Ba2AuSb, (110)-oriented slab, with a thickness of about 12 Å, orientation given in the ordered crystal's own axes | sX-LDA | ionization potential 3.19 eV
Pd6AuSn in P-6m2 | BLYP | density of states within about 0.4 eV of the Fermi level 0.959 states/eV per atom
Nb3Pd in Cmmm, (010) surface, 8.7 Å film | r²SCAN+SOC | work function 4.33 eV
Al2V2O7 in C2/c, neutral oxygen vacancy (Vac_O) (site 3 of 4), 44-site supercell | r2SCAN | net spin moment of the cell 10 μB | largest spin moment on one atom 1.532 μB
cubic antiperovskite Sr3NSb | LDA | shear modulus (Hill average) 44.83 GPa | Young's modulus (Hill average) 106.5 GPa | elastic constant C11 123.7 GPa | elastic constant C12 23.42 GPa | elastic constant C44 41.59 GPa | Poisson's ratio (Hill average) 0.188
Ir3RhCo4 in R3m, (11-20) surface, 6.6 Å film | r2SCAN | magnetic moment 1.10 μB/atom
LuHOSe in P21/m, (010) facet, thickness t = 7.8 Å | TASK | ionization potential 5.11 eV
CsRbCd2Sb2 in P-3m1, Bi substituting for Sb, 1 in 8 | r2SCAN | substitution energy 0.33 eV